Simulation summary

compound, case, theory, remark, result
Cl-Si(100)(2×1) with one Si-Cl bond on each dimer atom, "one impact of a neutral 25 eV Cl atom, along the normal, straight-in line passing 1.91 Å from Si (z = −1.2 Å) and 0.14 Å from Si (z = −2.5 Å), z from the top, slab at 0 K, depth convention positive below the host's highest atom", r2SCAN molecular dynamics, "one trajectory, not a mean", distance from the projectile to its nearest atom (at 33.3 fs) 2.76 Å; distance from the projectile to its nearest atom (at 38.6 fs) 2.34 Å; distance from the projectile to its nearest atom (at 51.7 fs) 1.49 Å; distance from the projectile to its nearest atom (at 90.5 fs) 2.63 Å; distance from the projectile to its nearest atom (at 257.4 fs) 2.36 Å; distance from the projectile to its nearest atom (at 383.4 fs) 2.18 Å
"hydroxylated monoclinic-HfO2(-111) carrying 2.3 terminal and 2.3 bridging OH/nm², after 3.1/nm² substitutions of Cl for OH", "one impact of a neutral 25 eV Ar atom, perpendicular impact on a slab at 0 K, lateral offsets of 0.33 Å from Hf lying 1.4 Å below the uppermost host atom and 1.66 Å from O lying 0.9 Å below it, depth negative above that atom", r2SCAN molecular dynamics, "one trajectory, not a mean", distance from the projectile to its nearest atom (at 1.2 fs) 3.75 Å; distance from the projectile to its nearest atom (at 7.1 fs) 3.40 Å; distance from the projectile to its nearest atom (at 13 fs) 3.10 Å; distance from the projectile to its nearest atom (at 18.9 fs) 2.46 Å; distance from the projectile to its nearest atom (at 24.9 fs) 1.86 Å; distance from the projectile to its nearest atom (at 30.1 fs) 1.58 Å
F/W(110) with 14.2 F per nm² added to the bare surface, "one impact of a neutral 15 eV Ar atom, incident along the normal, aimed at a point 0.1 Å from the middle of the widest gap between the top atoms, on a line that passes 1.92 Å from F 1.6 Å above the top and 1.74 Å from F 1.2 Å above the top, slab at 0 K, depths below the host's highest atom, negative above it", r2SCAN molecular dynamics, "one trajectory, not a mean", distance from the projectile to its nearest atom (at 55.1 fs) 2.30 Å; distance from the projectile to its nearest atom (at 69.2 fs) 2.36 Å; distance from the projectile to its nearest atom (at 82.9 fs) 2.63 Å; distance from the projectile to its nearest atom (at 96.1 fs) 2.96 Å; distance from the projectile to its nearest atom (at 109.1 fs) 3.31 Å
Cl/Cu(111) with 9.1 Cl per nm² added to the bare surface, "one impact of a neutral 15 eV Ar atom, incident along the normal, aimed at a point 0.1 Å from the highest atom, which is Cl, on a line that passes 0.11 Å from Cl 1.6 Å above the top and 1.10 Å from Cu 0.4 Å below the top, slab at 0 K, depths below the host's highest atom, negative above it", r2SCAN molecular dynamics, "one trajectory, not a mean", distance from the projectile to its nearest atom (at 92 fs) 3.30 Å; distance from the projectile to its nearest atom (at 118.8 fs) 3.95 Å
Cl-terminated Si0.5Ge0.5(100)-(2×1) (one Cl per dimer atom), "one impact of a neutral 15 eV Ar atom, normal incidence, aimed at a point 0.1 Å from the middle of the widest gap between the top atoms, trajectory passing 1.85 Å from a Ge atom 1.2 Å below the top and 0.23 Å from a Ge atom 2.5 Å below the top, slab at 0 K, depth measured down from the host's highest atom, negative above it", r2SCAN molecular dynamics, "one trajectory, not a mean", distance from the projectile to its nearest atom (at 245.1 fs) 4.02 Å
amorphous SiO2 with a free OH surface concentration of 1.4 × 10¹⁴ cm⁻², "one impact of a neutral 35 eV Ar atom, perpendicular impact on a slab at 0 K, lateral offsets of 0.34 Å from O lying 0.6 Å below the uppermost host atom and 1.46 Å from Si lying 1.2 Å below it, depth negative above that atom", r2SCAN molecular dynamics, "one trajectory, not a mean; a learned potential made the glass", distance from the projectile to its nearest atom (at 1 fs) 3.33 Å; distance from the projectile to its nearest atom (at 6 fs) 2.68 Å; distance from the projectile to its nearest atom (at 11 fs) 2.06 Å; distance from the projectile to its nearest atom (at 16.5 fs) 1.59 Å; distance from the projectile to its nearest atom (at 17.8 fs) 1.55 Å; distance from the projectile to its nearest atom (at 25.4 fs) 2.00 Å